bare AlN(10-10), surface Al atom (bonded to 3 N, and to Cl of the adsorbate; 0.1 Å below the adsorbate-free surface's top heavy atom) beside intact adsorbed Cl2, coverage 1.08 per nm² by PBEsol ΔSCF on r2SCAN+rVV10 geometries (remark: its lab check passed, but had no case like this; its calibration, in a metal, may not carry over; at best metastable, as a reacted form is lower) -> core-level Al 2p3/2 binding energy (from the vacuum level of the adsorbate-free surface, calibrated to one measured line) 78.26 eV